1. Ba1 O3 Sn1 (P4/mmm), In substituting for Sn (In_Sn), 25% In doping, -3% biaxial strain in the (001) plane: PBEsol0 (remark: doubtful: the k-mesh, or the interpolation on it, may be too coarse) calculated widest gap near the Fermi level 3.659 eV [measured: Ba1 O3 Sn1 (cubic): band gap = 2.95 eV (single crystal, indirect, undoped, optical absorption)]
2. Al1 Cu5 Pt4 (P-1), Cd substituting for Cu (Cd_Cu) (next to 2 Al, 6 Cu and 4 Pt), 1/15 substitution: DFT (PBEsol) density of states within about 0.4 eV of the Fermi level 0.364 states/eV per atom
3. Ca2 Pt4 Sn3 Zn1 (P-4m2), neutral Pt self-interstitial (Pt_i), calculated in a cell of 30 atoms: r2SCAN meta-GGA largest shift of a host atom 1.289 Å
4. Al1 La2 O1 Sr1 (P4/mmm), neutral La self-interstitial (La_i), calculated in a cell of 30 atoms: r2SCAN meta-GGA density of states within about 0.4 eV of the Fermi level 0.583 states/eV per atom
5. O5 Ti4 (I4/m), Br substituting for O (Br_O) (4-fold site), 1/20 substitution: r2SCAN meta-GGA substitution energy 5.59 eV
6. Ga2 Te5 (I4/m), (101) face, 20.6 Å slab: DFT (PBEsol) electron affinity 4.26 eV
7. ScRhAu2 (I-4m2): HSE06 hybrid DFT density of states within about 0.4 eV of the Fermi level 0.321 states/eV per atom
8. ordered Zr0.75Ti0.25S2, neutral S vacancy (V_S) (next to 1 Ti and 2 Zr) in a sheet, calculated in a cell of 36 atoms: HSE06 hybrid DFT (remark: doubtful) ionization potential 6.26 eV
9. In1 Ni3 Sn5 (P6/mmm), neutral Sn vacancy (V_Sn) (next to 6 Ni), 27-atom supercell, referenced to the pure elements: HSE06 hybrid DFT (remark: doubtful: it includes the strain energy of another functional's geometry) formation energy 2.34 eV
10. K3AlO3 (C2/m), Pb substituting for Al, 1 in 4: r²SCAN+rVV10 substitution energy 6.42 eV
11. Nb1 Rb1 S3 (Cmc2_1), (010) face, 18.2 Å slab: HSE06 hybrid DFT calculated smallest direct gap 0.416 eV
12. Nb4 Pt1 (Fmmm), (100) face, 6.9 Å slab: DFT (PBEsol) surface energy 2.79 J/m2
13. InGa2AlSb4 (P-4m2), neutral In-on-Al antisite, 32-atom cell: r2SCAN meta-GGA mean outward shift of the defect site's first shell of neighbours 0.114 Å, largest shift of a host atom 0.115 Å
14. H2 O6 P2 Zr1, F substituting for O (F_O) in a sheet, 1/18 substitution: HSE06 hybrid DFT calculated widest gap near the Fermi level 5.106 eV, net spin moment of the cell 1 μB, largest spin moment on one atom 0.475 μB
15. As3 P2 Sb1 Sc6 (C2/m): r²SCAN+SOC density of states within about 0.4 eV of the Fermi level 0.134 states/eV per atom
16. As3 Bi1 S6 (P2_1/m), sheet, 1L: HSE12 electron affinity 4.18 eV